DFT results

a-B$_{0.58}$Al$_{0.42}$O$_{1.5}$; r2SCAN+rVV10 (remark: a learned potential made the glass); material density: 2.438 g/cc; E: 74.865 GPa; avg. CN of cations: 3.662; average bond distance: 1.595 Å; formation energy per atom: -2.785 eV per atom
amorphous Hf63Zr27Y10 oxide; r2SCAN+rVV10 (remark: a learned potential made the glass); material density: 7.98 g/cc
a-Ge$_{0.84}$Pb$_{0.16}$O$_{1.84}$; r2SCAN+rVV10 (remark: a learned potential made the glass); material density: 4.70 g/cc
a-Se$_{40}$Si$_{29}$Te$_{31}$; r2SCAN+rVV10 (remark: a learned potential made the glass); material density: 3.821 g/cc; E: 12.334 GPa; mean coordination number: 2.593; average bond distance: 2.408 Å; formation energy per atom: -0.225 eV per atom